Calculated properties

| Crystal | Space group | Case | Functional | Result |
|---|---|---|---|---|
| tetragonal ScInSe2 | No. 123 | - | PBEsol | mean atomic volume 22.7 Å3/atom |
| Ru2CoPt4Al | P4/mmm | on the lattice of Ru2CoPt4Cu | HSE06 | magnetic moment 0.68 μB/atom |